DFT results

| compound | system | theory | remark | ⁷¹Ga C_Q [MHz] | electric field gradient asymmetry parameter |
|---|---|---|---|---|---|
| a-InGaZnO₄ (cooling rate 3 K/ps) | Ga atom (bonded to 5 O; 1.66 Å from the defect) at an O vacancy (charge +2; the missing O was bonded to 3 Ga; nearest metals Ga at 1.7 Å, Ga at 2.1 Å, Ga at 2.7 Å, Ga at 2.7 Å and In at 3.3 Å) | r2SCAN | such values missed their lab check; a learned potential made the glass; includes a lasting rearrangement of the glass | -10.7 | 0.65 |